DFT results

r2SCAN+rVV10 gives the band of the skeletal bend at N bonded to two C and Mo (mixed with the skeletal bend at Mo bonded to three N and O; one mode per cell) at the reacting site after the step O-H* + Mo(NtBu)2(NMe2)2 → O-Mo(NtBu)2(NMe2)* + HNMe2 on OH-terminated α-cristobalite SiO2(101) with 4.9 single Si-OH groups per nm² (1.6 nm² supercell) (remark: not checked against measurements; the product may have lower forms) a per-cell infrared absorption intensity for light polarized normal to the surface of 0.1 km/mol.
r2SCAN+rVV10 gives the band of the C-C stretch of CH3 bonded to C (mixed with the wag of CH2 bonded to C and Si; one mode per cell) at the reacting site after the step Si-H* + Si(nPr)Cl3 → Si-Si(nPr)Cl2* + HCl on Si(100)-(2×1)-H phase with all dimers doubly occupied as H–Si–Si–H (1.2 nm² supercell) (remark: not checked against measurements; this method's intensities are noisy on Si and Ge, and weak ones by twofold or more; the product may have lower forms) a per-cell infrared absorption intensity for light polarized normal to the surface of 0.4 km/mol.